When gaseous SnOI2⁻ (doublet, anion of: diiodooxotin) is calculated with ωB97X-D3(BJ), the Sn partial atomic charge (Hirshfeld) is 0.20 e, the O partial atomic charge (Hirshfeld) is -0.54 e, the Hirshfeld charge on each I atom is -0.33 e, the Hirshfeld atomic spin population of tin is 0.34, the Hirshfeld atomic spin population of oxygen is 0.41 and the Hirshfeld atomic spin population of each I is 0.13.

When gaseous SnCl3(OEt)⁻ (doublet, anion of: trichloro(ethoxo)tin) is calculated with ωB97X-D3(BJ), the Sn partial atomic charge (Hirshfeld) is 0.40 e, the least positive chlorine partial atomic charge (Hirshfeld) is -0.37 e, the maximum Cl partial atomic charge (Hirshfeld) is -0.32 e, the Hirshfeld charge on the ethoxy ligand is -0.36 e, the Hirshfeld atomic spin population of tin is 0.45 and the lowest Hirshfeld atomic spin density among the Cl atoms is 0.10.

We ran ωB97X-D3(BJ) on gaseous SnO(OH)2 (name: dihydroxooxotin) and found that its Sn partial atomic charge (Hirshfeld) is 0.85 e, its Hirshfeld charge of the lone O atom attached to the central Sn atom is -0.48 e, its minimum Hirshfeld charge of any OH ligand is -0.20 e and its maximum Hirshfeld group charge q(OH) of an individual hydroxo ligand is -0.17 e.

We ran ωB97X-D3(BJ) on gaseous SnH(OH)3 (name: hydridotrihydroxotin) and found that its Sn partial atomic charge (Hirshfeld) is 0.73 e, its Hirshfeld charge of the lone H atom attached to the central Sn atom is -0.04 e and its charge on each hydroxyl ligand (Hirshfeld) is -0.23 e.

When gaseous SnHEt (name: ethylhydridotin) is calculated with ωB97X-D3(BJ), the Sn partial atomic charge (Hirshfeld) is 0.31 e, the Hirshfeld charge of the lone H atom attached to the central Sn atom is -0.14 e and the Hirshfeld partial charge on the ethyl (Et) ligand is -0.17 e.

We ran ωB97X-D3(BJ) on gaseous SnCl2⁺ (doublet, cation of: tin dichloride) and found that its Sn partial atomic charge (Hirshfeld) is 0.92 e, its Hirshfeld charge on each Cl atom is 0.04 e, its Hirshfeld atomic spin population of tin is 0.53 and its Hirshfeld atomic spin population of each Cl is 0.24.

When gaseous SnF2(NH2)2 (name: diamidodifluorotin) is calculated with ωB97X-D3(BJ), the Sn partial atomic charge (Hirshfeld) is 0.80 e, the Hirshfeld charge on each F atom is -0.30 e and the partial charge carried by each NH₂ moiety in the Hirshfeld scheme is -0.10 e.

When gaseous SnCl2(OMe)⁻ (singlet, anion of: dichloro(methoxo)tin) is calculated with ωB97X-D3(BJ), the Sn partial atomic charge (Hirshfeld) is 0.21 e, the Hirshfeld charge on each Cl atom is -0.40 e and the Hirshfeld charge of the OMe group is -0.41 e.

We ran ωB97X-D3(BJ) on gaseous Sn(CH2tBu)Cl3⁻ (doublet, anion of: trichloro(neopentyl)tin) and found that its Sn partial atomic charge (Hirshfeld) is 0.33 e, its Hirshfeld charge on the neopentyl ligand is -0.22 e, its least positive chlorine partial atomic charge (Hirshfeld) is -0.39 e, its maximum Cl partial atomic charge (Hirshfeld) is -0.32 e, its Hirshfeld atomic spin population of tin is 0.49 and its Hirshfeld spin population on the neopentyl ligand is 0.12.

We ran ωB97X-D3(BJ) on gaseous SnHCl3 (name: trichlorohydridotin) and found that its Sn partial atomic charge (Hirshfeld) is 0.55 e, its H partial atomic charge (Hirshfeld) is -0.04 e and its Hirshfeld charge on each Cl atom is -0.17 e.

We ran ωB97X-D3(BJ) on gaseous SnCl2(NEt2) (name: dichloro(diethylamido)tin) and found that its Sn partial atomic charge (Hirshfeld) is 0.31 e, its least positive chlorine partial atomic charge (Hirshfeld) is -0.30 e, its maximum Cl partial atomic charge (Hirshfeld) is -0.28 e, its Hirshfeld fragment charge q(NEt2) is 0.27 e, its Hirshfeld atomic spin population of tin is 0.01 and its lowest Hirshfeld atomic spin density among the Cl atoms is 0.00.

When gaseous SnMe2Et (name: ethyldimethyltin) is calculated with ωB97X-D3(BJ), the Sn partial atomic charge (Hirshfeld) is 0.36 e, the Hirshfeld charge on each CH3 ligand is -0.13 e, the Hirshfeld partial charge on the ethyl (Et) ligand is -0.11 e, the Hirshfeld atomic spin population of tin is 0.73, the Hirshfeld spin population of each methyl group bound to the central atom is 0.09 and the spin population (Hirshfeld) of the ethyl fragment is 0.10.